Simulation summary

When GdBiI6 in C2 is calculated with r2SCAN+rVV10, the ionisation energy I of the free-standing layer is 6.81 eV, the monolayer electron affinity is 4.11 eV, the M_tot (monolayer) is 7 μB per formula unit, the out-of-plane distance between a layer's outermost nuclei is 3.56 angstrom, the layer strain upon isolation from the bulk is 0.3 % and the bulk interlayer spacing is 6.99 angstrom.
We ran r2SCAN+rVV10 on Ag₆Te₂Se in No. 15 and found that its ionisation energy I of the free-standing layer is 4.92 eV, its monolayer electron affinity is 4.75 eV, its out-of-plane distance between a layer's outermost nuclei is 4.60 angstrom, its bulk interlayer spacing is 6.91 angstrom and its nearest atom-pair distance across the interlayer gap is 3.31 angstrom.
We ran r2SCAN+rVV10 on NiSbTe₃ in No. 12 and found that its ionisation energy I of the free-standing layer is 4.75 eV, its monolayer electron affinity is 4.68 eV, its out-of-plane distance between a layer's outermost nuclei is 5.08 angstrom, its bulk interlayer spacing is 5.70 angstrom and its nearest atom-pair distance across the interlayer gap is 3.43 angstrom.
We ran r2SCAN+rVV10 on NaVO₂(IO₃)₂·H₂O in No. 4 and found that its ionisation energy I of the free-standing layer is 7.70 eV, its monolayer electron affinity is 4.23 eV, its out-of-plane distance between a layer's outermost nuclei is 9.74 angstrom, its bulk interlayer spacing is 8.48 angstrom and its nearest atom-pair distance across the interlayer gap is 1.92 angstrom.
When NbSe₂ICl in No. 2 is calculated with r2SCAN+rVV10, the ionisation energy I of the free-standing layer is 5.41 eV, the monolayer electron affinity is 4.12 eV, the out-of-plane distance between a layer's outermost nuclei is 4.36 angstrom, the bulk interlayer spacing is 6.70 angstrom and the nearest atom-pair distance across the interlayer gap is 3.60 angstrom.
When Na₂Pb₂O₃ in No. 12 is calculated with r2SCAN+rVV10, the ionisation energy I of the free-standing layer is 5.10 eV, the monolayer electron affinity is 1.99 eV, the out-of-plane distance between a layer's outermost nuclei is 4.04 angstrom, the bulk interlayer spacing is 6.61 angstrom and the nearest atom-pair distance across the interlayer gap is 3.31 angstrom.
When Tl₂O in No. 166 is calculated with r2SCAN+rVV10, the ionisation energy I of the free-standing layer is 5.07 eV, the monolayer electron affinity is 3.90 eV, the out-of-plane distance between a layer's outermost nuclei is 3.05 angstrom, the layer strain upon isolation from the bulk is -0.6 %, the bulk interlayer spacing is 6.39 angstrom and the nearest atom-pair distance across the interlayer gap is 3.91 angstrom.
When Pt2TiS6 in C2/m is calculated with r2SCAN+rVV10, the ionisation energy I of the free-standing layer is 6.28 eV, the monolayer electron affinity is 5.30 eV, the out-of-plane distance between a layer's outermost nuclei is 2.81 angstrom, the layer strain upon isolation from the bulk is 0.0 %, the bulk interlayer spacing is 5.75 angstrom and the nearest atom-pair distance across the interlayer gap is 3.57 angstrom.
We ran r2SCAN+rVV10 on Th₂H₂TeSe₂ in No. 166 and found that its ionisation energy I of the free-standing layer is 7.03 eV, its monolayer electron affinity is 4.37 eV, its out-of-plane distance between a layer's outermost nuclei is 7.94 angstrom, its layer strain upon isolation from the bulk is 0.0 %, its bulk interlayer spacing is 11.06 angstrom and its nearest atom-pair distance across the interlayer gap is 3.92 angstrom.
When CrSbS₄ in No. 12 is calculated with r2SCAN+rVV10, the ionisation energy I of the free-standing layer is 6.68 eV, the monolayer electron affinity is 5.90 eV, the out-of-plane distance between a layer's outermost nuclei is 2.88 angstrom, the layer strain upon isolation from the bulk is -0.2 %, the bulk interlayer spacing is 5.83 angstrom and the nearest atom-pair distance across the interlayer gap is 3.57 angstrom.
When KLiPbSe₂ in No. 12 is calculated with r2SCAN+rVV10, the ionisation energy I of the free-standing layer is 4.64 eV, the monolayer electron affinity is 2.40 eV, the out-of-plane distance between a layer's outermost nuclei is 6.05 angstrom, the bulk interlayer spacing is 7.53 angstrom and the nearest atom-pair distance across the interlayer gap is 3.52 angstrom.
We ran r2SCAN+rVV10 on BaSn₂Sb₂ in No. 166 and found that its ionisation energy I of the free-standing layer is 4.31 eV, its monolayer electron affinity is 3.48 eV, its out-of-plane distance between a layer's outermost nuclei is 7.54 angstrom, its layer strain upon isolation from the bulk is -0.7 %, its bulk interlayer spacing is 11.14 angstrom and its nearest atom-pair distance across the interlayer gap is 3.65 angstrom.
When Pb₈O₅(PO₄)₂ in No. 12 is calculated with r2SCAN+rVV10, the ionisation energy I of the free-standing layer is 6.02 eV, the monolayer electron affinity is 2.87 eV, the out-of-plane distance between a layer's outermost nuclei is 13.74 angstrom, the bulk interlayer spacing is 14.16 angstrom and the nearest atom-pair distance across the interlayer gap is 2.76 angstrom.
When NiSnF₄ in No. 5 is calculated with r2SCAN+U+rVV10, the ionisation energy I of the free-standing layer is 6.53 eV, the monolayer electron affinity is 2.13 eV, the M_tot (monolayer) is 0.00 μB per formula unit, the out-of-plane distance between a layer's outermost nuclei is 4.85 angstrom, the bulk interlayer spacing is 6.20 angstrom and the nearest atom-pair distance across the interlayer gap is 2.54 angstrom.
We ran r2SCAN+rVV10 on LaS₂Br₂ in No. 12 and found that its ionisation energy I of the free-standing layer is 6.79 eV, its monolayer electron affinity is 4.94 eV, its out-of-plane distance between a layer's outermost nuclei is 3.77 angstrom, its bulk interlayer spacing is 6.46 angstrom and its nearest atom-pair distance across the interlayer gap is 3.73 angstrom.
When SrGeI₄ in No. 12 is calculated with r2SCAN+rVV10, the ionisation energy I of the free-standing layer is 6.48 eV, the monolayer electron affinity is 3.68 eV, the out-of-plane distance between a layer's outermost nuclei is 3.63 angstrom, the layer strain upon isolation from the bulk is 0.0 %, the bulk interlayer spacing is 6.93 angstrom and the nearest atom-pair distance across the interlayer gap is 4.14 angstrom.
When GdInI₆ in No. 5 is calculated with r2SCAN+rVV10, the ionisation energy I of the free-standing layer is 6.72 eV, the monolayer electron affinity is 4.63 eV, the M_tot (monolayer) is 7 μB per formula unit, the out-of-plane distance between a layer's outermost nuclei is 3.47 angstrom, the bulk interlayer spacing is 6.94 angstrom and the nearest atom-pair distance across the interlayer gap is 4.22 angstrom.
When CuAu₂InO₆ in No. 15 is calculated with r2SCAN+rVV10, the ionisation energy I of the free-standing layer is 6.81 eV, the monolayer electron affinity is 5.91 eV, the out-of-plane distance between a layer's outermost nuclei is 1.87 angstrom, the bulk interlayer spacing is 3.40 angstrom and the nearest atom-pair distance across the interlayer gap is 2.63 angstrom.
We ran r2SCAN+U+rVV10 on Fe2SnBr6Cl2 in P-3 and found that its ionisation energy I of the free-standing layer is 7.48 eV, its monolayer electron affinity is 5.87 eV, its out-of-plane distance between a layer's outermost nuclei is 9.35 angstrom, its layer strain upon isolation from the bulk is 0.2 %, its bulk interlayer spacing is 9.44 angstrom and its nearest atom-pair distance across the interlayer gap is 3.74 angstrom.
When Ga₂HfBr₆ in No. 162 is calculated with r2SCAN+rVV10, the ionisation energy I of the free-standing layer is 6.17 eV, the monolayer electron affinity is 3.55 eV, the out-of-plane distance between a layer's outermost nuclei is 3.04 angstrom, the layer strain upon isolation from the bulk is 0.4 %, the bulk interlayer spacing is 6.21 angstrom and the nearest atom-pair distance across the interlayer gap is 3.82 angstrom.
When TiTeSe₄ in No. 12 is calculated with r2SCAN+rVV10, the ionisation energy I of the free-standing layer is 5.43 eV, the monolayer electron affinity is 5.05 eV, the out-of-plane distance between a layer's outermost nuclei is 3.14 angstrom, the layer strain upon isolation from the bulk is 0.0 %, the bulk interlayer spacing is 6.17 angstrom and the nearest atom-pair distance across the interlayer gap is 3.73 angstrom.
When BaZnSn₂F₈ in No. 2 is calculated with r2SCAN+rVV10, the ionisation energy I of the free-standing layer is 6.64 eV, the monolayer electron affinity is 1.62 eV, the out-of-plane distance between a layer's outermost nuclei is 4.86 angstrom, the bulk interlayer spacing is 6.03 angstrom and the nearest atom-pair distance across the interlayer gap is 2.55 angstrom.
We ran r2SCAN+rVV10 on ThTe₃ in No. 63 and found that its ionisation energy I of the free-standing layer is 5.83 eV, its monolayer electron affinity is 4.82 eV, its out-of-plane distance between a layer's outermost nuclei is 7.04 angstrom, its bulk interlayer spacing is 10.63 angstrom and its nearest atom-pair distance across the interlayer gap is 4.23 angstrom.
When MnTa₂S₆ in No. 2 is calculated with r2SCAN+rVV10, the ionisation energy I of the free-standing layer is 5.83 eV, the monolayer electron affinity is 5.48 eV, the out-of-plane distance between a layer's outermost nuclei is 2.92 angstrom, the bulk interlayer spacing is 5.96 angstrom and the nearest atom-pair distance across the interlayer gap is 3.60 angstrom.
When La2GeAt2 in P-3m1 is calculated with r2SCAN+rVV10, the ionisation energy I of the free-standing layer is 4.90 eV, the monolayer electron affinity is 4.30 eV, the out-of-plane distance between a layer's outermost nuclei is 7.71 angstrom, the layer strain upon isolation from the bulk is 0.0 %, the bulk interlayer spacing is 11.17 angstrom and the nearest atom-pair distance across the interlayer gap is 4.32 angstrom.
When PdPtS4 in C2/m is calculated with r2SCAN+rVV10, the ionisation energy I of the free-standing layer is 6.64 eV, the monolayer electron affinity is 5.30 eV, the out-of-plane distance between a layer's outermost nuclei is 2.51 angstrom, the layer strain upon isolation from the bulk is -0.2 %, the bulk interlayer spacing is 5.52 angstrom and the nearest atom-pair distance across the interlayer gap is 3.63 angstrom.
When Pt₂IrO₆ in No. 12 is calculated with r2SCAN+rVV10, the ionisation energy I of the free-standing layer is 6.99 eV, the monolayer electron affinity is 6.49 eV, the out-of-plane distance between a layer's outermost nuclei is 1.90 angstrom, the bulk interlayer spacing is 4.15 angstrom and the nearest atom-pair distance across the interlayer gap is 2.91 angstrom.
When Sn2Se3S in R-3m is calculated with r2SCAN+rVV10, the ionisation energy I of the free-standing layer is 6.44 eV, the monolayer electron affinity is 5.34 eV, the out-of-plane distance between a layer's outermost nuclei is 3.19 angstrom, the layer strain upon isolation from the bulk is -0.2 %, the bulk interlayer spacing is 6.28 angstrom and the nearest atom-pair distance across the interlayer gap is 3.80 angstrom.
We ran r2SCAN+rVV10 on HgTcBr₄ in No. 2 and found that its ionisation energy I of the free-standing layer is 5.43 eV, its monolayer electron affinity is 4.48 eV, its out-of-plane distance between a layer's outermost nuclei is 4.21 angstrom, its bulk interlayer spacing is 6.74 angstrom and its nearest atom-pair distance across the interlayer gap is 3.60 angstrom.
We ran r2SCAN+rVV10 on BiPCl in No. 12 and found that its ionisation energy I of the free-standing layer is 5.59 eV, its monolayer electron affinity is 4.74 eV, its out-of-plane distance between a layer's outermost nuclei is 5.55 angstrom, its bulk interlayer spacing is 7.99 angstrom and its nearest atom-pair distance across the interlayer gap is 3.39 angstrom.
When LaCuPI in No. 166 is calculated with r2SCAN+rVV10, the ionisation energy I of the free-standing layer is 5.02 eV, the monolayer electron affinity is 3.96 eV, the out-of-plane distance between a layer's outermost nuclei is 10.63 angstrom, the layer strain upon isolation from the bulk is 0.0 %, the bulk interlayer spacing is 14.09 angstrom and the nearest atom-pair distance across the interlayer gap is 4.21 angstrom.
We ran r2SCAN+rVV10 on Bi₂O₂Se in No. 15 and found that its ionisation energy I of the free-standing layer is 4.62 eV, its monolayer electron affinity is 2.58 eV, its out-of-plane distance between a layer's outermost nuclei is 2.15 angstrom, its bulk interlayer spacing is 4.16 angstrom and its nearest atom-pair distance across the interlayer gap is 2.77 angstrom.